Calculated properties

silanol-terminated α-quartz SiO2(0001) slab (geminal SiOH: 9.7 nm⁻²), C atom (bonded to 3 H and Al; one of 2 alike) of intact adsorbed AlMe2(OiPr), coverage 0.70 × 10¹⁴ cm⁻²
functional: r2SCAN ΔSCF on r2SCAN+rVV10 geometries
remark: not checked against measurements
initial-state part of the C 1s shift (relative to C bonded to 3 H and Al in gaseous AlMe2(OiPr)): -0.35 eV

clean amorphous HfO2 after replacing O with 2 Br at 2.5 nm⁻², recoil ejection of HfBr from the surface, outward-normal kick to the whole HfBr group incl. shared ligands, 3 Hf-O, 3 Hf-Br and 1 Br-Hf bonds to the surface, Hf 1.62 Å below the highest atom, 1.19 nm² cell, 0 K, one trajectory, 20.29 eV recoil
functional: r2SCAN molecular dynamics
remark: a learned potential made the glass
change in potential energy ΔU at t = 14.57 fs: 2.05 eV
change in potential energy ΔU at t = 29.11 fs: 4.75 eV
change in potential energy ΔU at t = 44.16 fs: 6.79 eV
change in potential energy ΔU at t = 62.25 fs: 7.68 eV
change in potential energy ΔU at t = 80.79 fs: 8.74 eV
change in potential energy ΔU at t = 104.98 fs: 9.47 eV

hydroxylated α-Al2O3(0001), with 15.3 bridging OH per nm², C atom (in C8H17Cu2N2; bonded to 3 H and C; C-C 1.51 Å) of the adsorbed product of the step O-H* + [Cu(iPr-amd)]2 → O-Cu2(iPr-amd)* + HiPr-amd (iPr-amd = N,N'-diisopropylacetamidinato), coverage 0.73 per nm²
functional: HSE06 ΔSCF on r2SCAN+rVV10 geometries
remark: not checked against measurements; the product may have lower forms
core-level C 1s binding-energy shift (relative to C bonded to 3 H and C in gaseous [Cu(iPr-amd)]2, C-C 1.53 Å): 0.03 eV

amorphous In-Zn oxide (In:Zn = 5:1), In atom (bonded to 6 O; 3.83 Å from the defect) at an O vacancy (charge +2; the missing O was bonded to 3 In and 1 Zn; nearest metals Zn at 1.3 Å, In at 2.3 Å, In at 2.4 Å, In at 2.9 Å and Zn at 3.2 Å)
functional: r²SCAN
remark: such values missed their lab check, which had only other elements; a learned potential made the glass; includes a lasting rearrangement of the glass
¹¹⁵In NMR quadrupolar coupling parameter C_Q: 166 MHz
EFG asymmetry parameter η: 0.68